With r2SCAN, we obtain for the (031) surface of Pd3B (Pnma) an E_vac − EF of 5.0 eV.
With r2SCAN+rVV10, we obtain for tetragonal BeCN₂ (I4̄m2, No. 119) a formation energy per atom of -0.6 eV atom⁻¹.
With Eliashberg theory (on r2SCAN's linear response, with PBEsol's spin-orbit correction), we obtain for tetragonal LiSn₄Se₅ (I4/m, No. 87) an intrinsic coherence length ξ0 (r²SCAN, SOC-corrected where applicable) of 74 nm, a λ⟨ω²⟩ (r2SCAN, with any SOC correction) of 102 meV² and a logarithmic average phonon frequency ω_log of 8.9 meV.
Calculations on hexagonal Y₄SnN₃ (P6₃/mmc, No. 194) with r2SCAN yield a cell volume per atom of 18 Å³/atom.
With r2SCAN+rVV10, we obtain for tetragonal ordered Mg₀.₅Cd₀.₂₅Zn₀.₂₅S (I4̄2m, No. 121) a κ_lat along the a axis at room temperature from the phonon Boltzmann equation in r2SCAN of 10.53 W/(m K), a BTE-calculated b-direction phonon thermal conductivity κph at room temperature in r2SCAN of 10.53 W/(m K), a κL along c at room temperature (r2SCAN-BTE) of 7.90 W/(m K), a r2SCAN BTE mean free path Λ50 at 50% thermal conductivity accumulation at room temperature of 133.4 nm, an isotopically pure average lattice thermal conductivity at room temperature (r2SCAN, BTE) of 9.93 W/(m K) and a four-phonon (4ph) share of scattering among the phonons responsible for heat transport at room temperature from the Peierls–Boltzmann equation in r2SCAN of 11.2 %.
Calculations on Al2SiTe (I-42d) with Boltzmann equation in r2SCAN+rVV10 yield an off-diagonal fraction κOD/κL at room temperature (BTE, r2SCAN) of 0.68 %, a κL,max/κL,min at room temperature (r2SCAN, BTE) of 1.11, a lowest directional κL at room temperature (r2SCAN, phonon BTE) of 14.95 W/(m K), an average frequency-normalised phonon linewidth at room temperature (Boltzmann transport, r2SCAN) of 0.68 % and an isotropic average of the lattice thermal conductivity tensor at room temperature (Boltzmann transport, r2SCAN meta-GGA) of 16.06 W/(m K).
With r2SCAN, we obtain for trigonal Mg₆N₃I₂Br (P3̄m1, No. 164) a formation energy per atom of -0.9 eV atom⁻¹.
Calculations on orthorhombic Fe₇Ni₅ (Cmmm, No. 65) with r2SCAN yield a max. atomic moment of 3.02 μB, a spontaneous magnetization of 2.03 T, a magnitude of the spin polarisation P at the Fermi energy of 60 % and an energy change from FM to the most stable non-FM ordering of 45 meV per magnetic atom.
Calculations on PrFeCo4 (P-6m2) with r2SCAN, from the optical spectrum yield a plasma frequency of the conduction electrons of 3.75 eV.
Calculations on rhombohedral TaBe₃ (R3̄m, No. 166) with r2SCAN yield a shear modulus of 151 GPa and a modulus of elasticity of 349 GPa.
Calculations on orthorhombic ordered V₅Ge₁.₅Si₁.₅ (Fmm2, No. 42) with r2SCAN (remark: the magnetic order is undecided) yield a max. atomic moment of 0.68 μB, a spontaneous magnetization of 0.00 T, a magnitude of the spin polarisation P at the Fermi energy of 0.00 % and an energy change from FM to the most stable non-FM ordering of -3 meV per magnetic atom.
With r2SCAN+rVV10, we obtain for K2Bi8Se13 (C2/m) a bulk modulus B0 of 34 GPa.
With PBEsol, we obtain for zinc-blende MnN a crystal density of 6.17 g/cm^3, an energy above the convex hull of competing phases of -91 meV per atom and a DOS at EF of 0.31 per eV per atom.
Calculations on orthorhombic Sc₃P₂ (Pnma, No. 62) with r2SCAN+rVV10 yield a formation energy per atom of -1.4 eV atom⁻¹.
Calculations on VCoP (Pnma) with r2SCAN yield a crystal density of 6.85 g/cm^3, an energy above the convex hull of competing phases of -151 meV per atom, a cohesive energy of the solid of 5.10 eV atom⁻¹ and a DOS at EF of 0.07 per eV per atom.
Calculations on orthorhombic SrTm₂O₄ (Pnma, No. 62) with r2SCAN (remark: 4f moments left out) yield a magnetic moment per atom of 0.0 μB/atom.
Calculations on the (30-31) surface of Ti3Al (P63/mmc) with r2SCAN yield an E_surf of 2.2 J/m2.
With r2SCAN+U, we obtain for CuRu2V3O12 (P-1) (remark: the magnetic order is undecided) a max. atomic moment of 0.87 μB, a spontaneous magnetization of 0.20 T, a magnitude of the spin polarisation P at the Fermi energy of 100 % and an energy change from FM to the most stable non-FM ordering of 2 meV per magnetic atom.
With r2SCAN, we obtain for monoclinic Sc₅SiSe₅(131) surface (Cm, No. 8) an E_surf of 0.6 J/m2.
Calculations on tetragonal Ba₂TaNb₄O₉ (P4/mmm, No. 123) with r2SCAN, from the optical spectrum yield a plasma frequency of the conduction electrons of 3.05 eV.
With r2SCAN, we obtain for β-CaAlF₅ a crystal density of 2.99 g/cm^3, an energy above the convex hull of competing phases of 7 meV per atom and a cohesive energy of the solid of 5.46 eV atom⁻¹.
Calculations on KNbSe2 (P63/mmc) (temperature: 600, doping: 19) with r2SCAN yield a Nv*K* for 10¹⁹ electrons/cm³ at T = 600 K of 6.0, a best-to-worst-axis S²σ ratio at 600 K, at the electron concentration that maximises the best-axis S²σ of 1.2, a Nv*K* (p-type, 10¹⁹ cm⁻³, 600 K) of 1.3 and a peak σS² along the most favourable axis relative to σS² along the least favourable axis at equal p-type doping (600 K) of 62.2.
Calculations on triclinic Hf₃SnO₈(001) surface (P1, No. 1) with r2SCAN+rVV10 yield an E_surf of 1.7 J/m2.
With r2SCAN, we obtain for hexagonal Sc₃Co₂ZnIn₃ (P6̄, No. 174) a cell volume per atom of 18 Å³/atom.
Calculations on tetragonal Ba₂TaO₄ (I4/mmm, No. 139) with r2SCAN yield a bulk modulus B0 of 124 GPa.
With r2SCAN, we obtain for orthorhombic Sc₃InO₂(001) surface (Pmmn, No. 59) an E_vac − EF of 4.0 eV.
Calculations on monoclinic Ag₂CuMnO₄ (C2/m, No. 12) with r2SCAN+U yield a cell volume per atom of 12 Å³/atom.
Calculations on Zr2Mo2C3 (C2/m) with r2SCAN yield a phonon-limited resistivity at room temperature along the most conductive direction (r2SCAN, with any spin-orbit correction) of 25.97 μΩ cm.
With PBEsol+DMFT at 600 K with no U on the anions, paramagnetic, at long wavelengths, we obtain for cubic Fe₂GeO₄ (Fd3̄m, No. 227) a n(ω→0) from DMFT of 2.08.
Calculations on hexagonal Ta₂SnC(0001) surface (P6₃/mmc, No. 194) with r2SCAN yield an E_surf of 1.5 J/m2.
With anisotropic Eliashberg theory in r2SCAN, we obtain for orthorhombic Pr₃In₂Sn₃ (Cmcm, No. 63) an anisotropic Eliashberg Tc (r2SCAN) of 0.0 K.
With r2SCAN, we obtain for cubic Sc₄AsSe₃ (Pm3̄m, No. 221) a ρ(300 K) for 8 nm × 8 nm wire from r2SCAN of 39.4 μΩ cm.